Compound, Case, Theory, Remark, "Mean Born effective charge of N, ⊥ c [e]", Average Born effective charge of N along the c axis [e]
"wz-AlN:Sr,Sn with 25% Sr and 25% Sn as percentages of all cation sites", "fully relaxed, single Al₂₄Sr₁₂Sn₁₂N₄₈ SQS", r2SCAN+rVV10, "the gap is narrow, which makes responses unsure", -2.69, -2.77
"wz-GaN:Zn,Zr with 8.33% Zn and 8.33% Zr as percentages of all cation sites", "(0001) film, εxx = εyy = +2%, single SQS cell (Ga₄₀Zn₄Zr₄N₄₈)", r2SCAN+rVV10, -, -2.73, -2.91